First-principles data

CoRaP2O7 [P-1] by r2SCAN+U => magnetic moment per atom 0.00 μB/atom
Co2Fe [P-1] by r²SCAN => magnetic moment per atom 2.21 μB/atom
Pt4NiV5 [P4/mmm] by r²SCAN => magnetic moment per atom 0.04 μB/atom
orthorhombic iron tetraboride by r²SCAN => magnetic moment per atom 0.04 μB/atom